Simulation summary

| Crystal | Symmetry | System | Functional | Remark | Result |
|---|---|---|---|---|---|
| rhombohedral ordered MgSe0.5Te0.5 | R-3m, no. 166 | - | r²SCAN | - | length of lattice vector a 4.037 Å; c 19.79 Å; volumetric mass density 4.551 g cm⁻³; mean nearest-neighbour (NN) spacing 2.825 Å; d_min(Te–first shell) 2.920 Å; longest Te bond length in the first coordination shell 2.920 Å |
| cubic Rb2PdAuF6 | Fm-3m, no. 225 | - | SevenNet-l3i5 (machine-learned potential) | - | heat of formation -1.83 eV per atom |
| Cd2HfSnO6 | R3 | -1.5% biaxial strain in the (0001) plane | GGA-PBEsol | - | low-frequency dielectric constant 19.2 |
| orthorhombic BaBi2O4 | Cmcm, no. 63 | - | GGA-PBEsol | - | directional harmonic mean hole mass ⟨1/m_h*⟩⁻¹ 1.334 m₀; arithmetic mean of the Voigt and Reuss shear moduli 37.20 GPa; isotropic Young's modulus in the Voigt–Reuss–Hill (VRH) scheme 100.1 GPa; polycrystalline Poisson's ratio ν (Hill average) 0.346; isotropic aggregate V_P 4.283 km s⁻¹ |
| tetragonal Mg4AuGa | I422, no. 97 | cell parameters taken from Mg4CuGa | r²SCAN | - | calculated band gap 0.00 eV |
| hexagonal AgCuMn2O4 | P-6m2, no. 187 | - | SCAN+rVV10 | not the ground state | magnetic moment 1.00 Bohr magnetons per atom |
| hexagonal CoPd5 | P-62m, no. 189 | (10-10) in-plane biaxial strain of +2.25%, no out-of-plane cell relaxation | GGA-PBEsol | without LO-TO splitting | highest Γ-point phonon frequency 203 cm^-1 |
| orthorhombic MoPt2 | Immm, no. 71 | - | PBEsol+DMFT | - | largest long-lived d-shell local moment in the paramagnetic state 0.112 μ_B; maximum short-time (τ = 0) d-shell moment 1.786 μ_B; effective mass enhancement 1.079 |
| rhombohedral CsNbI6 | R-3m, no. 166 | - | r2SCAN+D3(BJ) | doubtful | ⟨ε_∞⟩ 6.495; n_avg (long-wavelength limit, mean over directions) 2.549 |
| tetragonal Ba2CdTe2F2 | P-4m2, no. 115 | - | r²SCAN | - | V/N 28.6 Å³/atom |
| tetragonal Ni2AuGa | P4/mmm, no. 123 | (001) in-plane biaxial strain of +2.4%, no out-of-plane cell relaxation | GGA-PBEsol | without LO-TO splitting | highest Γ-point phonon frequency 217 cm^-1 |
| orthorhombic Ta3TiCo2 | Fmm2, no. 42 | - | r2SCAN-L | - | V/N 15.2 Å³/atom |
| monoclinic NiCo5 | P2/m, no. 10 | - | HSE | - | heat of formation -0.20 eV per atom |
| rhombohedral Ba2AuCu | R3m, no. 160 | under uniaxial strain of -1.2% in the [1-100] direction | GGA-PBEsol | - | density of states within about 0.2 eV of the Fermi energy 0.672 states/eV per atom; average v_F 3.518 10⁵ m/s; strain energy E_s 0.634 meV per atom; uniaxial stress (tension positive) -0.442 GPa |
| tetragonal ScAu2Sb | P4/mmm, no. 123 | - | GGA-PBEsol | - | θ_D^el 193.2 K |
| rhombohedral CuGePS | R3m, no. 160 | - | vdW-DF3-opt2 | - | density of states within about 0.2 eV of the Fermi energy 0.089 states/eV per atom |
| tetragonal Sc3CoNiPt | I4/mmm, no. 139 | - | HISS | doubtful | V/N 17.0 Å³/atom |
| orthorhombic ordered ZnS0.75Te0.25 | Amm2, no. 38 | - | OFR2 | - | heat of formation -0.75 eV per atom |
| cubic BaZrF6 (barium fluorozirconate) | Fm-3m, no. 225 | cell parameters taken from SrZrF6 | evGW0@r2SCAN | - | calculated band gap 11.11 eV |
| cubic MgZrZn2 | Fm-3m, no. 225 | - | r²SCAN | - | heat of formation -0.23 eV per atom |
| CoFePt2 | I-4m2 | - | HSE | not the ground state | frequency of the lowest Γ-point optical mode (negative values denote imaginary frequencies) 116.4 cm^-1 |
| zinc-blende boron monophosphide | - | under uniaxial strain of -3.6% in the [001] direction, other dimensions fixed | GFN1-xTB (tight binding) | - | strain energy E_s 15.19 meV per atom; uniaxial stress (tension positive) -11.52 GPa |
| Ga3BN2P2 | P-4m2 | - | HSE | - | calculated band gap 0.99 eV |
| tetragonal SrHfO3 | I4/mcm | +2% biaxial strain in the (001) plane | GGA-PBEsol | without LO-TO splitting | highest Γ-point phonon frequency 810 cm^-1 |